## GeS₂ in non-crystalline form, reaction Ge-S + HBr → Ge-Br + H-S of one molecule with one Ge-S bond, initial state with the molecule next to one 2.21 Å bond chosen for a low-lying TS, where the attacked Ge has 4 S neighbors and the leaving S has 2 Ge, at 99° to that bond
r²SCAN+rVV10 results
remark: a learned potential made the glass
distance between the attacked Ge and the leaving S: 2.21 Å
d(Ge–Br) between the attacked atom and the Br from the molecule: 3.84 Å
distance of the transferred hydrogen atom from the molecule's bromine atom: 1.47 Å
interatomic distance between the departing S and the migrating H: 4.99 Å